DFT results

With HSE06 on r²SCAN+rVV10 geometries, we obtain for polar orthorhombic (Pca21) HfO2 with Sc on 6.25% of the cation sites and H on 3.12% of the anion sites (stress-free, one quasi-random Hf30Sc2O62H2 cell, lowest unconstrained path found for polarization reversal in 32 formula units) a calculated bandgap (at the transition state) of 5.8 eV.
With HSE06 on r²SCAN+rVV10 geometries, we obtain for monolayer α-In₂Se₃-type GaInTe₃ whose planes run Te, Ga, Te, In, Te from the bottom (polar form = fourfold metal below, reversed form = fourfold metal above, evaluated at the polar form's lattice) (remark: not checked against measurements; the reversed form is unstable) a calculated bandgap of 0.8 eV.
With r²SCAN+rVV10, we obtain for tetragonal (P42/nmc) HfO2 with Y on 12.5% of the cation sites and compensating vacancies on 3.12% of the O sites (clamped to the polar phase's (111) plane at -2% biaxial strain, in its own lowest orientation, one quasi-random Hf28Y4O62 cell) (remark: not checked against measurements; the tetragonal cell is distorted, and is tetragonal only on average) a calculated bandgap (counting any defect levels) of 4.8 eV.
Calculations on SrTiO₃ (perovskite, 8 f.u. cell, 4 Ba in place of Sr) (one quasi-random cell, (111) film at -2% biaxial strain, space group Cc) with r²SCAN+rVV10 (remark: not checked against measurements; for one orientation of the dopants) yield a calculated bandgap of 2.4 eV.
With r²SCAN+rVV10, we obtain for antipolar orthorhombic (Pbca) Hf0.5Zr0.5O2 with Sc on 12.5% of the cation sites and compensating vacancies on 3.12% of the O sites (clamped to the polar phase's (001) plane at -2% biaxial strain, in its own lowest orientation, one quasi-random Hf14Zr14Sc4O62 cell) (remark: not checked against measurements) a calculated bandgap (counting any defect levels) of 4.1 eV.
With HSE06 on r²SCAN+rVV10 geometries, we obtain for a bilayer of ZrSSe (Se-Zr-S from the bottom) on SnS2 in AbC AbC stacking (sites lettered from the bottom, anions in capitals, strained to a common lattice) (remark: not checked against measurements) a calculated bandgap of 1.3 eV.
Calculations on a monolayer of SnS-type Sn₂STe whose upper sublayer holds Sn and S and whose lower sublayer holds Sn and Te (optimized from a polar starting geometry) with PBEsol (remark: not checked against measurements) yield a calculated bandgap of 0.7 eV.
Calculations on Fe-substituted AlN in the layered hexagonal phase, kept flat, with Fe at 4.17% cation-site occupancy (fully relaxed, single Al₄₆Fe₂N₄₈ SQS) with HSE06 on r²SCAN+rVV10 geometries (remark: this method missed its lab check) yield a calculated bandgap (counting any defect levels) of 2.7 eV.
With LDA, we obtain for La/Ta-codoped Hf₀.₅Zr₀.₅O₂ in the antipolar Pbca phase, 6.25 cation% La and 6.25 cation% Ta (in-plane lattice fixed to the polar phase's (001) plane at -2% biaxial strain, most stable orientation of this phase, one Hf₁₄Zr₁₄La₂Ta₂O₆₄ special quasirandom structure) (remark: not checked against measurements) a calculated bandgap (counting any defect levels) of 3.5 eV.
Calculations on orthorhombic antipolar Hf₀.₅Zr₀.₅O₂ (space group No. 61, Pbca) containing barium on 3.12% of its cation sites and charge-balancing oxygen vacancies on 1.56% of its O sites (in-plane lattice fixed to the polar phase's (001) plane at +1% biaxial strain, most stable orientation of this phase, one Zr₁₆Hf₁₅BaO₆₃ special quasirandom structure) with PBEsol (remark: not checked against measurements) yield a calculated bandgap (counting any defect levels) of 3.9 eV.
With r²SCAN+rVV10, we obtain for (Be, Hf) co-doped layered hexagonal AlN with 12.5% Be and 12.5% Hf on the cation sites, layers held flat (fully relaxed, single Al₃₆Be₆Hf₆N₄₈ SQS) (remark: the same calculation in HSE06 missed its lab check) a calculated bandgap (counting any defect levels) of 1.8 eV.
Calculations on wurtzite GaN co-doped with Ca (16.7% of cation sites) and Zr (16.7% of cation sites) ((0001)-oriented film at -2% biaxial strain, single Ga₃₂Ca₈Zr₈N₄₈ special quasirandom structure) with HSE06 on r²SCAN+rVV10 geometries (remark: this method missed its lab check) yield a calculated bandgap (counting any defect levels) of 2.6 eV.
Calculations on Ca-deficient perovskite CaTiO₃ with 1 Ca-site vacancy and 2 Ca-site Gd per 8 f.u. (lowest-energy ordering sampled, stress-free Pm structure) with LDA (remark: not checked against measurements; 4f levels left out) yield a calculated bandgap of 2.5 eV.